AlCsS<sub>2</sub> [C2/c, #15] was studied in r²SCAN, where its static ε<sub>r</sub> equals 7.0.

Within PBEsol, Na<sub>4</sub>Br<sub>3</sub>I [Pm-3m, #221] is found to have a static ε<sub>r</sub> of 8.5.

LaNa<sub>2</sub>KI<sub>6</sub> [R3, #146] was studied in r²SCAN+D3(BJ), where its static ε<sub>r</sub> equals 6.3.

CuNaC<sub>2</sub> [P4/mmm, #123] (+1% uniaxial strain along [100], other dimensions held) was studied in r²SCAN+D4 (remark: doubtful), where its static ε<sub>r</sub> equals 6.5.

PbSn<sub>3</sub>O<sub>6</sub> [R3, #146] was studied in PBEsol, where its static ε<sub>r</sub> equals 10.9.

YNaAs<sub>2</sub>O<sub>7</sub> [C2, #5] (-2% uniaxial strain along [100]) was studied in PBEsol, where its static ε<sub>r</sub> equals 11.5.

NaSbTe<sub>2</sub> [R3m, #160] was studied in PBEsol (remark: doubtful), where its static ε<sub>r</sub> equals 43.0.

Within r²SCAN, hafnium(IV) nitride [C2/m, #12] is found to have a static ε<sub>r</sub> of 42.9. Measurements on Hf3N4 (amorphous) find a static permittivity of 30 (film, grown by atomic layer deposition).

Rb3GaF6 [P-1] was studied in PBEsol, where its static ε<sub>r</sub> equals 7.3.

Within r²SCAN+D3(BJ)-ATM, Cu<sub>2</sub>Sc<sub>2</sub>Ba<sub>3</sub>O<sub>5</sub>S<sub>2</sub> [I4/mmm, #139] (-2.25% uniaxial strain along [001], other dimensions held) is found to have a static ε<sub>r</sub> of 19.8.

BaTa2O6 [C2/m] was studied in r²SCAN, where its static ε<sub>r</sub> equals 13.5. Experiment gives BaTa2O6 (phase not stated) a static permittivity of 22 (film).

InYNa<sub>2</sub>O<sub>4</sub> [P2/m, #10] (on the lattice of Na2YBiO4) was studied in r²SCAN+D3(BJ), where its static ε<sub>r</sub> equals 16.1.